First-principles data

B$_{2}$MoS$_{4}$ in R$\bar{3}$m by MPB, on r²SCAN+rVV10 with the gap of HSE06 => smallest centre-to-centre separation of a waveguide pair at λ = 1310 nm 955 nm
GaAl4Sb4As in I-4 by MPB, on r²SCAN with the gap of HSE06 => smallest centre-to-centre separation of a waveguide pair at λ = 1310 nm 921 nm